Computed values

Electrons in the conduction band of layered perovskite Sr2Nb2O7 in #36 was studied in HSE06 with spin–orbit coupling, where its S (900 K, doping 1e+18 cm⁻³) equals -697 μV K⁻¹, its S (900 K, doping 1e+19 cm⁻³) equals -499 μV K⁻¹, its S (900 K, doping 1e+20 cm⁻³) equals -305 μV K⁻¹ and its S (900 K, doping 1e+21 cm⁻³) equals -137 μV K⁻¹. Within HSE06 with spin–orbit coupling, p-type transport in ordered CuGa0.5Al0.5SeS in #5 is found to have a S (900 K, doping 1e+18 cm⁻³) of 752 μV K⁻¹, a S (900 K, doping 1e+19 cm⁻³) of 554 μV K⁻¹, a S (900 K, doping 1e+20 cm⁻³) of 359 μV K⁻¹ and a S (900 K, doping 1e+21 cm⁻³) of 184 μV K⁻¹. P-type transport in tetragonal AgO was studied in HSE06 with spin–orbit coupling, where its S (900 K, doping 1e+18 cm⁻³) equals 44 μV K⁻¹, its S (900 K, doping 1e+19 cm⁻³) equals 511 μV K⁻¹, its S (900 K, doping 1e+20 cm⁻³) equals 393 μV K⁻¹ and its S (900 K, doping 1e+21 cm⁻³) equals 202 μV K⁻¹. Within r2SCAN with spin–orbit coupling, p-type transport in LaAgZnAs2 in #156 (remark: The undoped crystal's own electrons and holes change the coefficient by 10 μV/K or more up to 10¹⁸ per cm³ at 600 K and up to 10¹⁹ at 900 K, and the second set's often at heavier doping and lower temperature too. Those values hang on the gap, and on giving electrons and holes the same relaxation time. r2SCAN usually makes a gap too narrow. HSE06 gives these bands a gap of 0.71 eV) is found to have a S (900 K, doping 1e+18 cm⁻³) of 115 μV K⁻¹, a S (900 K, doping 1e+19 cm⁻³) of 342 μV K⁻¹, a S (900 K, doping 1e+20 cm⁻³) of 225 μV K⁻¹ and a S (900 K, doping 1e+21 cm⁻³) of 114 μV K⁻¹. Within HSE06 with spin–orbit coupling, p-type transport in GaGeF5 in #71 is found to have a S (900 K, doping 1e+18 cm⁻³) of 786 μV K⁻¹, a S (900 K, doping 1e+19 cm⁻³) of 587 μV K⁻¹, a S (900 K, doping 1e+20 cm⁻³) of 389 μV K⁻¹ and a S (900 K, doping 1e+21 cm⁻³) of 193 μV K⁻¹. Within r2SCAN with spin–orbit coupling, electrons in the conduction band of CuAuAl2O4 in #187 (remark: The undoped crystal's own electrons and holes change the coefficient by 10 μV/K or more up to 10¹⁸ per cm³ at 900 K, and the second set's often at heavier doping and lower temperature too. Those values hang on the gap, and on giving electrons and holes the same relaxation time. r2SCAN usually makes a gap too narrow. HSE06 gives these bands a gap of 2.11 eV) is found to have a S (900 K, doping 1e+18 cm⁻³) of -619 μV K⁻¹, a S (900 K, doping 1e+19 cm⁻³) of -432 μV K⁻¹, a S (900 K, doping 1e+20 cm⁻³) of -239 μV K⁻¹ and a S (900 K, doping 1e+21 cm⁻³) of -78 μV K⁻¹. P-type transport in Cd4BeTe5 in #82 was studied in r2SCAN with spin–orbit coupling, where its S (900 K, doping 1e+18 cm⁻³) equals 625 μV K⁻¹, its S (900 K, doping 1e+19 cm⁻³) equals 428 μV K⁻¹, its S (900 K, doping 1e+20 cm⁻³) equals 237 μV K⁻¹ and its S (900 K, doping 1e+21 cm⁻³) equals 87 μV K⁻¹. Electrons in the conduction band of CaYAgSe3 in #11 was studied in HSE06 with spin–orbit coupling, where its S (900 K, doping 1e+18 cm⁻³) equals -556 μV K⁻¹, its S (900 K, doping 1e+19 cm⁻³) equals -359 μV K⁻¹ and its S (900 K, doping 1e+20 cm⁻³) equals -172 μV K⁻¹. P-type transport in Sr5(PO4)3F in #176 was studied in r2SCAN with spin–orbit coupling (remark: The holes are so heavy that they may hop rather than move in bands, which the calculation assumes), where its S (900 K, doping 1e+18 cm⁻³) equals 843 μV K⁻¹, its S (900 K, doping 1e+19 cm⁻³) equals 645 μV K⁻¹, its S (900 K, doping 1e+20 cm⁻³) equals 446 μV K⁻¹ and its S (900 K, doping 1e+21 cm⁻³) equals 247 μV K⁻¹. P-type transport in AgCu2TaS4 in #111 was studied in r2SCAN with spin–orbit coupling, where its S (900 K, doping 1e+18 cm⁻³) equals 733 μV K⁻¹, its S (900 K, doping 1e+19 cm⁻³) equals 534 μV K⁻¹, its S (900 K, doping 1e+20 cm⁻³) equals 339 μV K⁻¹ and its S (900 K, doping 1e+21 cm⁻³) equals 159 μV K⁻¹. Within r2SCAN with spin–orbit coupling, electrons in zinc-blende ZnSe in F-43m is found to have a S (900 K, doping 1e+18 cm⁻³) of -378 μV K⁻¹, a S (900 K, doping 1e+19 cm⁻³) of -192 μV K⁻¹ and a S (900 K, doping 1e+20 cm⁻³) of -66 μV K⁻¹. Within HSE06 with spin–orbit coupling, p-type transport in KH3PO3F in #14 (remark: The holes are so heavy that they may hop rather than move in bands, which the calculation assumes) is found to have a S (900 K, doping 1e+18 cm⁻³) of 794 μV K⁻¹, a S (900 K, doping 1e+19 cm⁻³) of 596 μV K⁻¹, a S (900 K, doping 1e+20 cm⁻³) of 397 μV K⁻¹ and a S (900 K, doping 1e+21 cm⁻³) of 194 μV K⁻¹. Within r2SCAN with spin–orbit coupling, p-type transport in NbNiTe5 in #63 (remark: The undoped crystal's own electrons and holes change the coefficient by 10 μV/K or more up to 10²¹ per cm³ at 300 K, up to 10²¹ at 600 K and up to 10²¹ at 900 K, and the second set's often at heavier doping and lower temperature too. Those values, of which some even have their sign reversed, hang on the overlap, and on giving electrons and holes the same relaxation time. r2SCAN can close a real gap. HSE06 gives these bands no gap) is found to have a S (900 K, doping 1e+18 cm⁻³) of -2 μV K⁻¹, a S (900 K, doping 1e+19 cm⁻³) of -2 μV K⁻¹, a S (900 K, doping 1e+20 cm⁻³) of -2 μV K⁻¹ and a S (900 K, doping 1e+21 cm⁻³) of 0 μV K⁻¹. Holes in HfTi2Ni4As4 in Pm was studied in HSE06 with spin–orbit coupling, where its S (900 K, doping 1e+18 cm⁻³) equals 2 μV K⁻¹, its S (900 K, doping 1e+19 cm⁻³) equals 2 μV K⁻¹, its S (900 K, doping 1e+20 cm⁻³) equals 7 μV K⁻¹ and its S (900 K, doping 1e+21 cm⁻³) equals 33 μV K⁻¹. Within r2SCAN with spin–orbit coupling, p-type transport in CsK2PdF5 in #127 (remark: The holes are so heavy that they may hop rather than move in bands, which the calculation assumes) is found to have a S (900 K, doping 1e+18 cm⁻³) of 898 μV K⁻¹, a S (900 K, doping 1e+19 cm⁻³) of 702 μV K⁻¹, a S (900 K, doping 1e+20 cm⁻³) of 503 μV K⁻¹ and a S (900 K, doping 1e+21 cm⁻³) of 304 μV K⁻¹. Electrons in La2ScInO6 in P21/c was studied in HSE06 with spin–orbit coupling, where its S (900 K, doping 1e+18 cm⁻³) equals -665 μV K⁻¹, its S (900 K, doping 1e+19 cm⁻³) equals -468 μV K⁻¹, its S (900 K, doping 1e+20 cm⁻³) equals -279 μV K⁻¹ and its S (900 K, doping 1e+21 cm⁻³) equals -123 μV K⁻¹.